La on Nb's site in amorphous NbN, mean over sites / r2SCAN (remark: not checked against measurements; a learned potential made the glass; some hops differ from the host atom's; sites were chosen for an easy hop of the host's atom) / binding energy to a neighbouring Nb vacancy (positive if they attract) 1.14 eV